DFT results

LAK on r2SCAN geometries gives an O atom (bonded to 1 Ga and 2 Zn; to 2 Ga and 2 Zn without the defect; 3.03 Å from the defect) at interstitial H (charge -1; as H on metal; nearest metals Ga at 1.6 Å, Ga at 2.4 Å, Zn at 2.5 Å, Zn at 3.0 Å and In at 3.5 Å) in amorphous oxide with a metal composition of In:Ga:Zn = 2:2:1 (remark: such values missed their lab check; a learned potential made the glass; usually not the lowest form at this charge; includes a lasting rearrangement of the glass) a quadrupole coupling C_Q of ¹⁷O of 3.58 MHz. transition-state theory with Eckart tunneling on ωB97M-V//ωB97X-D3(BJ) predicts that the gas-phase protolysis Rh(CH2CHCHCH2)Cp + HCOOH → Rh(CH2CHCHCH2)(HCOO) + CpH (remark: this method missed its lab check on rates) has a log10 of the reaction probability per collision (100 °C, high-pressure limit) of -21.5, a log10 of the reaction probability per collision (200 °C, high-pressure limit) of -18.2, a log10 of the reaction probability per collision (300 °C, high-pressure limit) of -16.0 and a log10 of the reaction probability per collision (400 °C, high-pressure limit) of -14.4. r2SCAN+rVV10 gives the reaction HCl(g) → Cl(surface) + 1/2 H2(g) on clean AlN(10-10) surface after uptake of 13.0 Cl atoms/nm² (0.93 nm² supercell) (remark: not checked against measurements; a rebuilt layer, which a real surface needn't reach) a mean reaction energy (from zero up to this coverage) of -0.34 eV. rev-vdW-DF2 gives CH2NH2 adsorbed on Mo/N-terminated β-Mo2N(001) (remark: the program warned about an electronic state) a shortest bond from adsorbate C to surface Mo of 2.23 Å, a shortest bond from adsorbate N to surface Mo of 2.24 Å, a C-H bond length within the adsorbate of 1.10 Å, a C-N bond length within the adsorbate of 1.51 Å and a N-H bond length within the adsorbate of 1.02 Å. r2SCAN + a Boltzmann size-effect model predicts that Ni3Sn (space group Pmmn) ((100) surface on top, current in-plane and orthogonal to [001], single-crystal, purely diffuse surfaces, a the shorter of the a and b axes) (remark: not checked against measurements; its bulk resistivity comes from a calculation that missed its lab check) has a square-wire resistivity at 295 K (5 nm wide) of 40.0 μΩ cm, a square-wire resistivity at 295 K (10 nm wide) of 24.5 μΩ cm and a square-wire resistivity at 295 K (20 nm wide) of 16.6 μΩ cm. PBE0-D3(BJ)/SMD//B3LYP-D4 with no outer waters predicts that the aqueous conversion of [W(OH)2(H2O)4]²⁺ (octahedral, triplet) to [WO(H2O)5]²⁺ (octahedral, singlet) (any H2O consumed or released counted as liquid water) (remark: not checked against measurements) has a standard Gibbs energy change at 25 °C of 5.8 kJ/mol. r2SCAN+rVV10 predicts that Ruddlesden-Popper Sr2TiO4 with 2 La for Sr and 2 Al for Ti in 4 formula units (lowest arrangement found, stress-free, space group Pmma) (remark: not checked against measurements) has a calculated band gap of 3.50 eV. DLPNO-CCSD(T)/CBS//B3LYP-D4 plus ωB97M-V/SMD solvation with no outer waters predicts that the complexation equilibrium [Pb(NH3)5]²⁺ + NH3 ⇄ [Pb(NH3)6]²⁺ in water (remark: the same calculation in ωB97M-V/SMD missed its lab check; the method's mean absolute error on like measurements is 9.5 log units) has a log10 of the binding constant at 25 °C of -3.0.